compound & symmetry & system & functional & result & expt. \\
\hline
FeCoPt & P3m1 & - & PBE & D(E) averaged from about 0.2 eV below to about 0.2 eV above E$_F$ 1.111 states/eV per atom; mean magnitude of the group velocity on the Fermi surface 2.837 10⁵ m/s; spin polarisation in the vicinity of the Fermi level -68.27 %; maximum local spin moment 2.863 μB & - \\
TiNb$_2$HfO$_8$ & Pm & at 2 GPa & r2SCAN & volume per atom 11.6 A^3/atom & - \\
L12 Pt$_3$Ti & Pm$\bar{3}$m & +2.4% biaxial strain in the (001) plane & AM05 & min. optical phonon freq. at Γ (imag. as negative) 92.42 cm⁻¹ & - \\
TiS2 & - & sheet & PBEsol & min. optical phonon freq. at Γ (imag. as negative) 178.7 cm⁻¹ & - \\
ordered Ge$_{0.625}$Si$_{0.375}$ & Pmm2 & +0.75% uniaxial strain along [100] & r2SCAN & strain energy 0.536 meV atom⁻¹; axial stress under uniaxial loading (tensile positive) 1.133 GPa & - \\
Zn$_2$SrPAs & P4mm & - & PBEsol & volume per atom 23.4 A^3/atom & - \\
AlGa$_2$In$_3$Sb$_6$ & Cm & +0.75% biaxial strain in the (001) plane & MACE-MPA-0+D3(BJ) (machine-learned potential) & volume per atom 32.0 A^3/atom & - \\
AuInO & Cmme & at 6 GPa & r2SCAN & D(E) averaged from about 0.2 eV below to about 0.2 eV above E$_F$ 0.106 states/eV per atom & - \\
high quartz (SiO$_2$) & - & +2% biaxial strain in the (10-10) plane & r2SCAN & effective mass of electrons 0.52 m₀ & SiO2 (amorphous): electron mass 0.5 m_e (film, tunnelling effective mass, thermally grown thin oxide, Fowler-Nordheim tunnelling) \\
VNb$_4$N$_5$ & P$\bar{6}$m2 & -1% biaxial strain in the (0001) plane & PBEsol & lattice constant a 2.870 Å; unit cell dimension c 14.10 Å; mass per unit volume 8.132 g/cm^3; average nearest-neighbor distance 2.166 Å; d$_{min}$(Nb–first shell) 2.193 Å; longest Nb bond length in the first coordination shell 2.199 Å & - \\
NbVN$_2$ & P6$_3$/mmc & - & PBE & ΔH$_f$ -1.01 eV atom⁻¹ & - \\
GaInPSb & P3m1 & on the lattice of InGaAsSb & PBE & bulk modulus B$_0$ 38 GPa & - \\